With HISS, we obtain for interstitial H near the interface of Al2O3 on Ge(001) (0.5 Å into the amorphous Al2O3 from interface 2, the lower (001) face of Ge against Al2O3, bonded to 1 O at charge +1, bonded to 1 O at charge -1) (remark: one site in one model; one charge is only metastable; the same calculation in HSE06 missed its lab check) a defect level (+1/0) above EV of germanium of 2.05 eV.